Computed values

Formula; Space group; Theory; Remark; Formation energy [eV atom⁻¹]
InGa2Sn; Fm-3m; LAK; -; 0.2
ordered In0.6Al0.4P; I-4m2, tetragonal; GGA-PBEsol; -; -0.3
ordered In0.2Al0.4Ga0.4As; Imm2, orthorhombic; HSE; -; -0.5
Mg2La2CuAgP4; Cm, monoclinic; r2SCAN+rVV10; -; -1.0
SrZn2In; F-43m, cubic; HSE; -; -0.1
CoCuPd8; Cmmm, orthorhombic; PET-OMat-S (machine-learned potential); -; 0.0
Ca4Cd; I4/m; GGA-PBEsol; -; -0.1
In5Al2P4As3; R3m; HSE; doubtful: it includes the strain energy of another functional's geometry; -0.4
Mg2SnSiP4; I-4; PBEsol+D3; doubtful: it includes the strain energy of another functional's geometry; -0.4
Mg2HgZn2S5; R3m; GGA-PBEsol; -; -0.9
ordered Mg0.2Cd0.8O; I-4, tetragonal; r²SCAN; -; -1.5
BiInF4; C2/c; GGA-PBEsol; -; -2.1
NaRhSSe; R3m, rhombohedral; DFT-LDA; -; -0.9
WNi4Al3; I4/mmm, tetragonal; WC; doubtful: it includes the strain energy of another functional's geometry; -0.4
GdGaAl3; I4mm; SevenNet-l3i5 (machine-learned potential); -; -0.4
Ga4PAs2Sb; P-42m; SCAN; doubtful: it includes the strain energy of another functional's geometry; -0.3